DFT results

The etch step Cl2(g) → Cl (held as an anion, near the surface but with no covalent bond to it) + Cl (on the site's own Si and its neighbour Ge), with the surface's Si-Ge parted (the first reaction of Cl2 near the Si-Ge back bond of (*Ge)(*GeCl)(*Si)SiCl) on Si0.5Ge0.5(100)-2×1 capped with one Cl per dimer atom (1.22 nm² cell) was studied in HSE06-D3(BJ)//r2SCAN+rVV10 with a ωB97M-V cluster correction (remark: not checked against measurements; one random arrangement of the alloy), where its adsorption energy before reaction (negative if bound) equals -0.18 eV and its reaction energy (from the separated reactants to the product) equals 0.21 eV.
Within PBE0-D3(BJ)//ωB97X-D3(BJ), gaseous FeF(CO)3 (name: tricarbonylfluoroiron) (remark: not checked against measurements) is found to have an anion vertical detachment energy of 3.09 eV.